PBEsol predicts that CdZn5S5Se (P3m1) has a bulk modulus K of 72 GPa.